Simulation summary

* Nd₂GeB₂O₈ (Pbcn, #60): r²SCAN B–O nearest-neighbor distance 1.43 Å, Ge–O nearest-neighbor distance 1.73 Å, Nd–O nearest-neighbor distance 2.34 Å
* MgWRh₆ (P4/mmm, #123): r²SCAN Rh–Rh nearest-neighbor distance 2.66 Å, W–Rh nearest-neighbor distance 2.68 Å, Mg–Rh nearest-neighbor distance 2.72 Å